Calculated properties

Compound & Symmetry & Method & Volume [Å³ per atom] \\
\hline
Zr6PtIn2 & P-62m, no. 189 & DFT (r2SCAN) & 22.3 \\
Sc4SiSe2S & P2/m, no. 10 & DFT (r2SCAN) & 19.8 \\
LuNi4P2 & P42/mnm, no. 136 & DFT (r2SCAN) & 12.4 \\
Pd5SnSi & P4/mmm, no. 123 & DFT (r2SCAN) & 15.7 \\
Cs8Bi2Te & Immm & r²SCAN+rVV10 & 51.4 \\
Ag4As & I4/m, no. 87 & DFT (r2SCAN) & 17.7 \\
KSn2 & P63/mmc & DFT (r2SCAN) & 31.1 \\
Rb2NaTlBr6 & P21/c, no. 14 & r²SCAN+rVV10 & 33.1 \\